Calculated properties

## amorphous InGaZnO4 of low density (4.75 g/cm³), Ga atom (bonded to 5 O at 1.83 to 2.25 Å), defect-free, quenched sample 7
DFT (r2SCAN) results
remark: such values missed their lab check; a learned potential made the glass
C_Q (e²qQ/h) of ⁷¹Ga: -18.5 MHz
asymmetry ηQ of the quadrupole coupling tensor: 0.15